{"compound": "LiMgAs", "space_group": "F-43m", "method": "PBEsol", "lattice thermal conductivity at 300 K, averaged over x, y and z [W/m·K]": 9.847, "κl,avg (300 K, no isotope scattering) [W/m·K]": 10.04}
{"compound": "KRbNa2Se2", "space_group": "P4mm", "method": "r2SCAN", "lattice thermal conductivity at 300 K, averaged over x, y and z [W/m·K]": 1.287, "κ_lat ⊥ c at 300 K [W/m·K]": 1.460, "lattice thermal conductivity κL along c at 300 K [W/m·K]": 0.941, "κl,avg (300 K, no isotope scattering) [W/m·K]": 1.294}
{"compound": "Mg2STe", "space_group": "P3m1", "method": "PET-OMat-S (machine-learned potential)", "lattice thermal conductivity at 300 K, averaged over x, y and z [W/m·K]": 8.310, "κ_lat ⊥ c at 300 K [W/m·K]": 9.043, "lattice thermal conductivity κL along c at 300 K [W/m·K]": 6.845, "κl,avg (300 K, no isotope scattering) [W/m·K]": 8.679}
{"compound": "Sn3SiO8", "space_group": "Cmmm", "method": "PET-OMAD-S (machine-learned potential)", "lattice thermal conductivity at 300 K, averaged over x, y and z [W/m·K]": 22.61, "κl,avg (300 K, no isotope scattering) [W/m·K]": 23.52}
{"compound": "SiSn", "space_group": "Cm", "method": "PET-MAD-S 1.6 (machine-learned potential)", "lattice thermal conductivity at 300 K, averaged over x, y and z [W/m·K]": 17.57, "κl,avg (300 K, no isotope scattering) [W/m·K]": 19.13}
{"compound": "zinc-blende InSb", "space_group": "F-43m", "system": "biaxially strained by +1% in the (001) plane", "method": "r2SCAN", "lattice thermal conductivity at 300 K, averaged over x, y and z [W/m·K]": 15.47, "κ_lat ⊥ c at 300 K [W/m·K]": 15.62, "lattice thermal conductivity κL along c at 300 K [W/m·K]": 15.18, "κl,avg (300 K, no isotope scattering) [W/m·K]": 15.57, "experiment": "InSb (F-43m): thermal conductivity = 0.16 W/(cm K) (300 K, lattice part, n-type); unstrained InSb (F-43m): thermal conductivity = 16 W/(m K) (300 K, lattice part), thermal conductivity = 0.17 W/(cm K), or 17 W/(m K) (273 K)"}
{"compound": "Ga2Al3N5", "space_group": "I4/mmm", "system": "at 4 GPa", "method": "PET-OMAD-S (machine-learned potential)", "lattice thermal conductivity at 300 K, averaged over x, y and z [W/m·K]": 25.45, "κ_lat ⊥ c at 300 K [W/m·K]": 27.66, "κl,avg (300 K, no isotope scattering) [W/m·K]": 25.59}
{"compound": "In2AlAs2Sb", "space_group": "I-4m2", "system": "at 1.5 GPa", "method": "PET-MAD-S 1.6 (machine-learned potential)", "lattice thermal conductivity at 300 K, averaged over x, y and z [W/m·K]": 10.77, "κ_lat ⊥ c at 300 K [W/m·K]": 12.37, "κl,avg (300 K, no isotope scattering) [W/m·K]": 10.80}
{"compound": "c-BN", "method": "PET-OMat-S+D3(BJ) (machine-learned potential)", "lattice thermal conductivity at 300 K, averaged over x, y and z [W/m·K]": 802.9, "κl,avg (300 K, no isotope scattering) [W/m·K]": 1644, "experiment": "thermal conductivity = 6 W/(cm K) (cubic, polycrystal)"}
{"compound": "Ga3AlAs2Bi2", "space_group": "P3m1", "method": "r2SCAN", "remark": "doubtful: two programs disagree under PBEsol; metallic, and in good metals electrons carry most of the heat; the lattice part leaves out scattering by electrons, so may be too high", "lattice thermal conductivity at 300 K, averaged over x, y and z [W/m·K]": 8.845, "κ_lat ⊥ c at 300 K [W/m·K]": 10.51, "lattice thermal conductivity κL along c at 300 K [W/m·K]": 5.509, "κl,avg (300 K, no isotope scattering) [W/m·K]": 8.895}
{"compound": "MgGeN2", "space_group": "R-3m", "system": "+0.5% uniaxial strain along [11-20]", "method": "PET-OMAD-S (machine-learned potential)", "lattice thermal conductivity at 300 K, averaged over x, y and z [W/m·K]": 19.50, "κ_lat ⊥ c at 300 K [W/m·K]": 21.33, "lattice thermal conductivity κL along c at 300 K [W/m·K]": 15.83, "κl,avg (300 K, no isotope scattering) [W/m·K]": 20.63}
{"compound": "SiGeO4", "space_group": "P2/c", "method": "PET-OMat-S (machine-learned potential)", "lattice thermal conductivity at 300 K, averaged over x, y and z [W/m·K]": 22.37, "κl,avg (300 K, no isotope scattering) [W/m·K]": 23.14}